compound; symmetry; case; method; result
Mg4CdZnO6; P-3m1, no. 164; -1.6% uniaxial strain along [0001]; PET-OMat-S (machine-learned potential); "strain-induced change in total energy 2.083 meV/atom; uniaxial stress (tension positive) -4.040 GPa"
Ti3WCu2; P4/mmm; -; r²SCAN; E_f -0.04 eV atom⁻¹